| formula | symmetry | method | magnetic moment per atom [μ_B/atom] |
|---|---|---|---|
| scandium aluminum oxide ScAl3O6 | R3 | r²SCAN | 0.00 |